Calculated properties

PBE0-D3(BJ)//ωB97X-D3(BJ) predicts that the gas-phase ligand exchange WCl6 + AlI3 → WCl5I + AlClI2 (remark: not checked against measurements) has an enthalpy barrier at 298 K with respect to the free reactants on the singlet potential energy surface of 9.2 kJ mol⁻¹. ωB97M(2)//PBE0-D3(BJ) predicts that the gas-phase reaction SnCl3(OtBu) → SnCl3(OH) + Me2C=CH2 (remark: not checked against measurements) has an enthalpy of activation at 298 K (one step) of 211.5 kJ mol⁻¹. r2SCAN-D4//ωB97X-D3(BJ) gives the gas-phase reaction Hf(MeCp)2(CH3)2 + HOSiH2OSiH2OH → Hf(OSiH2OSiH2OH)(MeCp)2(CH3) + CH4 (second reactant: a molecular model of a pair of neighbouring silanols; surface modeled: silica) (remark: not checked against measurements; a proton relay through the neighboring OH wasn't searched, and can be far lower) an enthalpy barrier at 298 K with respect to the free reactants on the singlet potential energy surface of -9.2 kJ mol⁻¹. ωB97M-V//PBE0-D3(BJ) gives the gas-phase reaction TaO(NMe2)3 → Ta(O)H(NMe2)2 + MeN=CH2 (remark: not checked against measurements) an enthalpy of activation at 298 K (one step) of 193.5 kJ mol⁻¹, a Gibbs activation energy of the one-step reaction at 298 K and 1 bar of 194 kJ mol⁻¹, a Gibbs activation energy of the one-step reaction at 500 K and 1 bar of 194 kJ mol⁻¹ and a Gibbs activation energy of the one-step reaction at 700 K and 1 bar of 193 kJ mol⁻¹. r2SCAN-D4//ωB97X-D3(BJ) gives the protolysis reaction Zn(C2H5)2(g) + (CH3)2NNH2(g) → Zn(CH3N(CH3)NH)(C2H5)(g) + C2H6(g) (remark: the same calculation in ωB97M-V missed its lab check on activation energies) an enthalpy barrier at 298 K with respect to the free reactants on the singlet potential energy surface of 71.2 kJ mol⁻¹. r2SCAN-D4//ωB97X-D3(BJ) (ωB97X-V for some structures) gives the gas-phase oxygen transfer Ru(PhEt) + N2O → RuO(PhEt) + N2 (PhEt: ethylbenzene) (remark: the same calculation in ωB97M-V missed its lab check on activation energies; a lower saddle may exist) an enthalpy barrier at 298 K with respect to the free reactants on the singlet potential energy surface of -55.2 kJ mol⁻¹. ωB97M(2)//PBE0-D3(BJ) gives the gas-phase reaction Zn(OiPr)2 → Zn(OH)(OiPr) + propene (remark: not checked against measurements) an enthalpy of activation at 298 K (one step) of 252.5 kJ mol⁻¹. ωB97M(2)//PBE0-D3(BJ) gives the gas-phase reaction InH2(NEtMe) → InH2(NHMe) + C2H4 (remark: not checked against measurements) an enthalpy of activation at 298 K (one step) of 279.8 kJ mol⁻¹. ωB97M-V//PBE0-D3(BJ) predicts that the gas-phase reaction MnCp2 + HF → MnCpF + CpH (remark: not checked against measurements; a ground state's spin is unsure; the reactants first form a complex; the barrier from the reactants' complex may be much higher) has a ΔH^‡ at 298 K for one step, referenced to isolated reactants of -4.7 kJ mol⁻¹, an apparent Gibbs free energy barrier of the single step at 298 K and 1 bar, relative to infinitely separated reactants of 41 kJ mol⁻¹, an apparent Gibbs free energy barrier of the single step at 500 K and 1 bar, relative to infinitely separated reactants of 72 kJ mol⁻¹ and an apparent Gibbs free energy barrier of the single step at 700 K and 1 bar, relative to infinitely separated reactants of 104 kJ mol⁻¹. ωB97M-V//PBE0-D3(BJ) predicts that the gas-phase reaction SiEt4 + H2O → SiEt3(OH) + C2H6 (remark: not checked against measurements; the barrier from the reactants' complex may be much higher) has a ΔH^‡ at 298 K for one step, referenced to isolated reactants of 203.1 kJ mol⁻¹, an apparent Gibbs free energy barrier of the single step at 298 K and 1 bar, relative to infinitely separated reactants of 248 kJ mol⁻¹, an apparent Gibbs free energy barrier of the single step at 500 K and 1 bar, relative to infinitely separated reactants of 278 kJ mol⁻¹ and an apparent Gibbs free energy barrier of the single step at 700 K and 1 bar, relative to infinitely separated reactants of 307 kJ mol⁻¹. r2SCAN-D4//ωB97X-D3(BJ) predicts that the gas-phase oxidative addition Co(CO)2(NO) + CH4 → CoH(CH3)(CO)2(NO) (remark: the same calculation in ωB97M-V missed its lab check on activation energies; spin-contaminated) has an enthalpy barrier at 298 K with respect to the free reactants on the singlet potential energy surface of 81.3 kJ mol⁻¹. r2SCAN-D4//PBE0-D3(BJ) gives the gas-phase reaction Bi(OEt)3 + H2O → Bi(OH)(OEt)2 + EtOH (remark: not checked against measurements; the saddle lies below the separated products; the barrier from the reactants' complex may be much higher) a ΔH^‡ at 298 K for one step, referenced to isolated reactants of -1.9 kJ mol⁻¹. ωB97M(2)//PBE0-D3(BJ) predicts that the gas-phase reaction TiF4 + H2O → TiF3(OH) + HF (remark: not checked against measurements; the saddle lies below the separated products; the barrier from the reactants' complex may be much higher) has a ΔH^‡ at 298 K for one step, referenced to isolated reactants of 35.5 kJ mol⁻¹. ωB97M(2)//PBE0-D3(BJ) gives the gas-phase reaction SiH2(CH3)2 → Si(CH3)2 + H2 (remark: the same calculation in ωB97M-V missed its lab check on main-group barriers) an activation enthalpy at 298 K (one step) of 282.0 kJ mol⁻¹. PW6B95-D3(BJ)//ωB97X-D3(BJ) gives the gas-phase protolysis Al(CH3CH(CH3)O)(CH3)2 + HCl → Al(CH3CH(CH3)O)(CH3)Cl + CH4 (remark: the same calculation in ωB97M-V missed its lab check on activation energies) an enthalpy barrier at 298 K with respect to the free reactants on the singlet potential energy surface of 3.5 kJ mol⁻¹. CCSD(T)//ωB97X-D3(BJ) gives the gas-phase silylation YCl3 + SiH4 → Y(SiH3)Cl2 + HCl (remark: not checked against measurements; the saddle lies below the separated products; its basis overbinds saddles with such heavy atoms, so the barrier is probably too low) an enthalpy barrier at 298 K with respect to the free reactants on the singlet potential energy surface of 162.3 kJ mol⁻¹.